DFT results

Calculations on Bi2Sb2Te5Se [Cm] with PBE (remark: doubtful) yield a hole effective mass (harmonic mean over directions) of 0.312 m_0.